ordered Si₀.₅Ge₀.₅ in Imm2, P_{Ge}, under -1.2% of biaxial strain in the (110) plane, 1 in 16 by DFT-PBE -> unit cell dimension a 3.921 Å, unit-cell parameter b 3.987 Å, cell parameter along the c axis 5.545 Å, mean dopant-site bond length (CN = 4) 2.359 Å, relative change in volume per atom -0.086 %
WCrSi₄ (tungsten chromium silicide) in C2/m, (110) surface, 11.6 Å film by DFT-PBEsol (remark: doubtful) -> surface energy γ 2.47 J/m^2